Computed values

PBE predicts that intermetallic Ho$_2$Co$_2$Ag in P4/mbm has an energy of formation of -0.2 eV/atom. GW (G0W0@PBE) predicts that wurtzite gallium(III) nitride in P6$_3$mc has a calculated band gap of 2.8 eV. In the lab, it shows a band gap of 3.4 eV (wurtzite, at Γ).